The reaction O-H* + MoOCl4 → O-MoOCl3* + HCl at a full inhibitor layer of trimethoxy(propyl)silane (bound by Si(nPr)(OMe)3 + H* → SiC5H13O2* + CH4O; 2.8 per nm²) on a-SiO$_{2}$ (4.1 OH/nm²) (1.45 nm² supercell, gas pressure 10 Pa) was studied in transition-state theory on rev-vdW-DF2//r2SCAN+rVV10 (remark: not checked against measurements; one patch of a glass that a learned potential made; the slab has a lower form; with estimated vibrations), where its log k (base 10, k in s⁻¹) for the surface reaction from the adsorbed state at 400 °C equals -10.2.